Q: What does r²SCAN give for a sheet of In4Te2SeS (Cm) (2 layers) (remark: doubtful)?
A: The electron affinity is 4.20 eV.